Mg2ScWO6 [R3], R3 order with 12% unlike pairs | r²SCAN | mean atomic volume 11.6 A^3/atom
Ni8As2P [C2/m] | PBEsol | mean atomic volume 11.2 A^3/atom
LaIr2GaSi [I4mm] | PBEsol | lowest optical phonon frequency at Γ (imaginary shown as negative) 114.0 cm^-1
LuSe2 [C2/m] | HSE03 | theoretical energy gap 1.45 eV
K2MgCl2I2 [I4/mmm] | HSE06 | theoretical energy gap 4.71 eV
GeF4 [I-43m], at 3 GPa | HSE06+BSE | binding energy E_bind of the lowest momentum-direct exciton 2.827 eV | photon energy of the first optically allowed exciton resonance 5.880 eV | strong-absorption onset (α = 10 μm⁻¹) 5.662 eV | R(589 nm) 3.797 % | optical constant n at 589 nm 1.484
LaGa2 [P6/mmm], +1% uniaxial strain along [1-100] | SG4 | electronic density of states near the Fermi level (within about 0.2 eV) 0.549 states/eV per atom | ⟨vF⟩ 4.607 10⁵ m/s | elastic strain energy 0.959 meV per atom | applied uniaxial stress (σ > 0 for tension) 1.498 GPa
YbNiIn2 [Cmcm], -2% uniaxial strain along [010] | HSE06 | electronic density of states near the Fermi level (within about 0.2 eV) 0.343 states/eV per atom
cubic lead scandium niobate [Fm-3m] | MS0 | mean atomic volume 13.5 A^3/atom
Na2ScBiSe2S2 [P2/m] | HSE06 | average electron effective mass 0.40 m₀
VCdI4 [C2/m] | r2SCAN+D3(BJ) | average electron effective mass 0.46 m₀
CF4 [Fdd2] | r2SCAN+D3(BJ) | formation energy -1.96 eV/atom